Calculated properties

Q: What does r2SCAN+rVV10 give for a random alloy of Bi8Te4.5Se4.5 (R-3m)?
A: The E<sub>mix</sub> is 12.2 meV per atom, the ΔH<sub>mix</sub>/[x(1 − x)] is 0.092 eV per shared site, the ρ<sub>calc</sub> is 7.82 g/cm3 and the V/V<sub>Vegard</sub> − 1 is 0.6 %.

Task: estimate the r2SCAN+rVV10 result for a chemically disordered alloy of Mo<sub>0.5</sub>Nb<sub>0.5</sub>Se<sub>2</sub> (R3m).
Answer: E<sub>mix</sub> 9.6 meV per atom, ΔH<sub>mix</sub>/[x(1 − x)] 0.116 eV per shared site, total spin moment per atom 0.01 μ_B/atom, ρ<sub>calc</sub> 6.56 g/cm3 and V/V<sub>Vegard</sub> − 1 -1.3 %

Task: estimate the DFT-r2SCAN result for a chemically disordered alloy of Ti<sub>0.5</sub>Hf<sub>0.5</sub>Si (Pnma).
Answer: E<sub>mix</sub> 20.5 meV per atom, ΔH<sub>mix</sub>/[x(1 − x)] 0.164 eV per shared site, ρ<sub>calc</sub> 7.38 g/cm3 and V/V<sub>Vegard</sub> − 1 0.6 %

Q: What does DFT-r2SCAN give for a chemically disordered alloy of Co<sub>2</sub>Fe<sub>0.25</sub>Mn<sub>0.75</sub>Al (Fm-3m)?
A: The E<sub>mix</sub> is -1.6 meV per atom, the ΔH<sub>mix</sub>/[x(1 − x)] is -0.034 eV per shared site, the total spin moment per atom is 1.10 μ_B/atom, the ρ<sub>calc</sub> is 7.32 g/cm3 and the V/V<sub>Vegard</sub> − 1 is 0.0 %.

Q: What does DFT-r2SCAN give for a random alloy of Mo0.25Cr0.75P4 (C2/c)?
A: The E<sub>mix</sub> is 10.6 meV per atom, the ΔH<sub>mix</sub>/[x(1 − x)] is 0.283 eV per shared site, the total spin moment per atom is 0.00 μ_B/atom, the ρ<sub>calc</sub> is 3.96 g/cm3 and the V/V<sub>Vegard</sub> − 1 is -0.4 %.

Q: What does DFT-r2SCAN give for a random alloy of CaRu0.25Rh0.75O3 (Pnma)?
A: The E<sub>mix</sub> is -19.4 meV per atom, the ΔH<sub>mix</sub>/[x(1 − x)] is -0.517 eV per shared site, the total spin moment per atom is 0.25 μ_B/atom, the ρ<sub>calc</sub> is 5.60 g/cm3 and the V/V<sub>Vegard</sub> − 1 is 0.2 %.

Task: estimate the DFT-r2SCAN result for a chemically disordered alloy of Nb<sub>1.5</sub>V<sub>0.5</sub>CAs (P6<sub>3</sub>/mmc).
Answer: E<sub>mix</sub> 27.1 meV per atom, ΔH<sub>mix</sub>/[x(1 − x)] 0.289 eV per shared site, ρ<sub>calc</sub> 7.58 g/cm3 and V/V<sub>Vegard</sub> − 1 0.7 %

Task: estimate the DFT-r2SCAN result for a random alloy of Ir0.492Cu0.508 (Fm-3m).
Answer: E<sub>mix</sub> 109.5 meV per atom, ΔH<sub>mix</sub>/[x(1 − x)] 0.438 eV per shared site, ρ<sub>calc</sub> 16.14 g/cm3 and V/V<sub>Vegard</sub> − 1 2.4 %

Q: What does DFT-r2SCAN give for a random alloy of YNb0.75Ta0.25O4 (C2/c)?
A: The E<sub>mix</sub> is 0.2 meV per atom, the ΔH<sub>mix</sub>/[x(1 − x)] is 0.008 eV per shared site, the ρ<sub>calc</sub> is 6.03 g/cm3 and the V/V<sub>Vegard</sub> − 1 is 0.0 %.

Q: What does DFT-r2SCAN give for a random alloy of La0.875Y0.125VO4 (I41/amd)?
A: The E<sub>mix</sub> is 4.3 meV per atom, the ΔH<sub>mix</sub>/[x(1 − x)] is 0.238 eV per shared site, the ρ<sub>calc</sub> is 4.58 g/cm3 and the V/V<sub>Vegard</sub> − 1 is 0.0 %.

Task: estimate the DFT-r2SCAN result for a chemically disordered alloy of Ti<sub>0.875</sub>Ir<sub>0.125</sub>O<sub>2</sub> (Pbca).
Answer: E<sub>mix</sub> 22.2 meV per atom, ΔH<sub>mix</sub>/[x(1 − x)] 0.608 eV per shared site, ρ<sub>calc</sub> 5.01 g/cm3 and V/V<sub>Vegard</sub> − 1 0.2 %

Task: estimate the DFT-r2SCAN result for a chemically disordered alloy of Mn<sub>0.75</sub>Hf<sub>0.25</sub>CoGe (Pnma).
Answer: E<sub>mix</sub> 20.3 meV per atom, ΔH<sub>mix</sub>/[x(1 − x)] 0.325 eV per shared site, total spin moment per atom 1.09 μ_B/atom, ρ<sub>calc</sub> 8.78 g/cm3 and V/V<sub>Vegard</sub> − 1 1.5 %

Q: What does DFT-r2SCAN give for a chemically disordered alloy of Sc<sub>0.75</sub>Mg<sub>0.25</sub>Pd<sub>3</sub> (Pm-3m)?
A: The E<sub>mix</sub> is 0.1 meV per atom, the ΔH<sub>mix</sub>/[x(1 − x)] is 0.003 eV per shared site, the ρ<sub>calc</sub> is 9.57 g/cm3 and the V/V<sub>Vegard</sub> − 1 is 0.1 %.

Q: What does DFT-r2SCAN give for a random alloy of Zn0.109Cd0.891S (F-43m)?
A: The E<sub>mix</sub> is 5.4 meV per atom, the ΔH<sub>mix</sub>/[x(1 − x)] is 0.112 eV per shared site, the ρ<sub>calc</sub> is 4.69 g/cm3 and the V/V<sub>Vegard</sub> − 1 is -0.2 %.

Q: What does r2SCAN+rVV10 give for a chemically disordered alloy of AgGaTe<sub>1.25</sub>S<sub>0.75</sub> (I-42d)?
A: The E<sub>mix</sub> is 31.4 meV per atom, the ΔH<sub>mix</sub>/[x(1 − x)] is 0.268 eV per shared site, the ρ<sub>calc</sub> is 5.67 g/cm3 and the V/V<sub>Vegard</sub> − 1 is -0.4 %.

Q: What does DFT-r2SCAN give for a random alloy of GaN0.978Sb0.022 (F-43m)?
A: The E<sub>mix</sub> is 58.4 meV per atom, the ΔH<sub>mix</sub>/[x(1 − x)] is 5.380 eV per shared site, the ρ<sub>calc</sub> is 6.14 g/cm3 and the V/V<sub>Vegard</sub> − 1 is -0.1 %.